At the r2SCAN+rVV10 level, a surface N atom (bonded to 3 Ga, and to Mo of the adsorbate; 0.1 Å above the adsorbate-free surface's top heavy atom) beside reacted MoO2Cl2 (split into ClMoO2 (on Ga and N) and Cl (on Ga)) on bare GaN(10-10) (coverage 1.01 per nm²) (remark: other products may be lower) shows a shortest bond length N-Ga of 1.99 Å, a longest bond length N-Ga of 2.02 Å and a bond length N-Mo (to the adsorbate) of 1.95 Å.
According to RPBE-D3//r2SCAN+rVV10, acetylacetone (enol) adsorbed on fluorinated bixbyite In2O3(111), with 3.4 bridging F per nm² (coverage 0.56 per nm², intact) (remark: not checked against measurements; at best metastable, as a reacted form is lower in r2SCAN+rVV10; a bond of the surface opens) has an adsorption energy (negative if bound) of -1.23 eV.
At the r²SCAN level, an In atom (bonded to 6 O; to 5 O without the defect; 2.89 Å from the defect) at interstitial H (charge +1; as a hydroxyl; nearest metals Ga at 2.5 Å, Ga at 2.6 Å, In at 2.9 Å, In at 3.3 Å and Zn at 3.5 Å) in amorphous oxide with a metal composition of In:Ga:Zn = 1:3:2 (remark: such values missed their lab check, which had only other elements; a learned potential made the glass) shows a quadrupole coupling C_Q of ¹¹⁵In of -254 MHz and a field-gradient asymmetry η of 0.52.
At the DD-RSH-CAM level, a Ni-for-Hf substitution (Ni_Hf) in baddeleyite-type hafnium oxide shows a distance from the Ni atom to its nearest neighbour, O (charge +2) of 1.91 Å, a displacement of the Ni atom from the lattice site (charge +2) of 0.44 Å, a distance from the Ni atom to its nearest neighbour, O (charge +1) of 1.86 Å, a displacement of the Ni atom from the lattice site (charge +1) of 0.46 Å, a distance from the Ni atom to its nearest neighbour, O (charge 0) of 1.91 Å and a displacement of the Ni atom from the lattice site (charge 0) of 0.31 Å.